Calculations on orthorhombic TiGe2(010) on top of monoclinic Ga4GeO8(20-1) with r2SCAN+rVV10 (remark: this method failed a lab check: work of separation) yield a work of separation of 0.961 J/m^2.

Calculations on P63/m Si3N4(0001) on Fm-3m PbSe(111), fit 2 with r2SCAN+rVV10 yield a work of separation of 1.52 J/m^2, a shortest interatomic distance across the interface of 2.42 Å and a dipole-induced potential shift at the interface of 1.73 eV.